Calculated properties

crystal; space group; case; method; surface energy per unit area [J/m²]
CoFe4Mn(11-20); P3m1, #156; 6.1 Å slab; SevenNet-0 (machine-learned potential); 2.17